DFT results

Calculations on Pd2As3P (space group P1) with HSE (remark: doubtful: it includes the strain energy of another functional's geometry) yield an alloy formation enthalpy from the C2/c parent compounds PdAs2 and PdP2 of 16.73 meV atom⁻¹. Calculations on monoclinic PdAsP (space group No. 9) with GGA-PBEsol yield an alloy formation enthalpy from the C2/c parent compounds PdAs2 and PdP2 of 26.34 meV atom⁻¹.